## Mg2Au2Zn (space group Immm)
r2SCAN meta-GGA results
interband contribution to ε2 at 3 eV: 6.4
interband contribution to ε2 at 5 eV: 3.6

## Pd6TaTe (space group P4/mmm)
r2SCAN meta-GGA results
interband contribution to ε2 at 3 eV: 20
interband contribution to ε2 at 5 eV: 8.2